InPd<sub>5</sub>Y<sub>12</sub> (space group Immm), (100) facet
functional: r2SCAN meta-GGA
surface energy: 1.09 J/m²

Sn<sub>3</sub>Pd<sub>5</sub>Sr (space group Pnma)
functional: RPBE
remark: on (100)
potential of zero charge in RPBE: -1.84 V
double layer's capacitance in RPBE: 14.8 μF/cm²

Al<sub>2</sub>Ag<sub>3</sub>Rb (space group Cmcm), sulfur at an interstitial site
functional: r2SCAN meta-GGA
change of the cell's net moment with one S atom added: 0.00 μB

CuLi<sub>3</sub>O<sub>2</sub> (space group Ibam), neutral vacancy on the oxygen sublattice
functional: r2SCAN meta-GGA
change of the net moment by a vacancy: 0.00 μB

BiLaO<sub>3</sub> (space group R3c)
functional: HSE06 hybrid DFT
volume: 17.8 Å³ per atom

Os<sub>3</sub>Hf<sub>3</sub>GeAs<sub>2</sub> (space group P-62m)
functional: r2SCAN meta-GGA
bulk modulus: 230 GPa

Zn<sub>2</sub>TiGe (space group P4/mmm)
functional: DFT (PBEsol)
density: 7.23 g/cm³
energy above competing phases: 18 meV/atom
states at Fermi level: 0.30 per eV per atom

Ti3SiN2 (space group P63/mmc)
functional: r2SCAN meta-GGA
elongation of the equilibrium shape: 1.9
flatness of the equilibrium shape: 1
share of the equilibrium shape on its main form of face: 46 %
mean surface energy of the equilibrium shape: 1.946 J/m²
formation energy of a 5 nm particle: -1.331 eV per atom
sphericity of the equilibrium shape: 0.88